phenacite-type germanium nitride, neutral Ge interstitial (Ge_i), 42-atom supercell, N-rich conditions
functional: AM05
remark: doubtful: it includes the strain energy of another functional's geometry
formation enthalpy: 4.80 eV

titanium dioxide(B) (space group C2/m), (001) surface plane, t_film = 6.3 Å
functional: SevenNet-l3i5 (machine-learned potential)
surface energy γ: 0.41 J m⁻²
measured: TiO2 (rutile, P42/mnm): mean surface energy 2.2 J/m² (surface enthalpy)

zinc-blende InSb (space group F-43m), (110) surface, 9.4 Å film
functional: PET-MAD-S 1.6 (machine-learned potential)
surface energy γ: 0.47 J m⁻²

ordered Sn0.25Ge0.125Si0.625 (space group P1)
functional: DFT (PBEsol)
ΔEf: 0.10 eV/atom